Computed values

At the r2SCAN level, Sr2ScRh4Sb3 (No. 115) shows an incompressibility of 104 GPa.

According to r²SCAN+rVV10, NbV3Te8 (Cm) has a calculated electronic band gap of 0.0 eV.

According to r2SCAN, C36 NbZn2 (No. 194) has an average interband ε₂ between 800 and 2500 nm of 48.

According to r²SCAN+rVV10, Rb3VTeSe3 (R3m) has a per-atom electron population of the occupied Te(5p) states of 4.9, an occupied Te 5p band center relative to the valence band maximum of -1.03 eV, a per-atom electron population of the occupied Se(4p) states of 4.8 and an occupied Se 4p band center relative to the valence band maximum of -1.50 eV.

At the r2SCAN level, KPrF4 (No. 62) shows a modulus of rigidity of 30.0 GPa, a tensile modulus of 77.9 GPa, a ν of 0.30, a ρ_calc of 4.61 g/cm3, a bulk modulus of 61.7 GPa and a universal anisotropy factor AU of 0.36.

According to HSE06, pyrochlore La2Hf2O7 has a calculated electronic band gap of 6.0 eV. In experiments on La2Hf2O7 (Fd-3m), the band gap is 5.6 eV (film, photoconductivity).

According to r²SCAN+U, RbPuO(AsO4) (C2/c) has a volume per atom of 17 Å³/atom.

According to r2SCAN, LaNiRhIn2 (P4/nmm) has a CIE L* of 80, a CIELAB a* of -3, a colour coordinate b* of 7 and a C* (CIELAB color) of 8.

According to r2SCAN, Nb3Se4 (No. 176) has an interband contribution to ε2 at 0.5 eV of 8.8, an interband contribution to ε2 at 0.75 eV of 4.6, an interband contribution to ε2 at 1 eV of 5.7, an interband contribution to ε2 at 1.25 eV of 8.2, an interband contribution to ε2 at 1.5 eV of 14 and an interband contribution to ε2 at 2 eV of 11.

At the r2SCAN level, Hf4GaSnC2 (No. 187) shows a volume per atom of 17 Å³/atom.

According to r²SCAN+rVV10, Fr2PbCl6 (No. 225) has a Fr-site Vzz of 0.00 ×10²¹ V/m², a Pb-site Vzz of 0.00 ×10²¹ V/m², a Cl-site Vzz of 18.0 ×10²¹ V/m², an asymmetry parameter of the electric field gradient at Cl of 0.00, an abs(CQ) for Cl of 35.6 MHz and a highest nuclear quadrupole resonance frequency of chlorine of 17.8 MHz.

According to r2SCAN, CoPt (No. 8) has an E_form of -0.1 eV per atom. Experimentally, CoPt (P4/mmm) has a formation enthalpy of -26.8 kJ/mol (ordered).

At the r²SCAN+rVV10 level, C22H30NiS4 (P-1) shows a mean Ni Bader volume of 14.6 Å^3, a mean C Bader volume of 10.3 Å^3, a mean H Bader volume of 6.6 Å^3 and a mean S Bader volume of 23.4 Å^3.

At the r2SCAN level, TaMnCo (No. 74) shows a resistivity–mean free path product along the worst axis of 17.1 ×10⁻¹⁶ Ω m² and a transport spin polarization Pt of -6 %.

According to r²SCAN+rVV10 shifted to the HSE06 gap, CsBiS2 (No. 166) has a n⊥c (λ = 589 nm) of 3.10 and an index of refraction for c-polarized light (589 nm) of 2.80.

According to r2SCAN, LaCu2Al4 (No. 62) has a resistivity–mean free path product along the worst axis of 35.8 ×10⁻¹⁶ Ω m².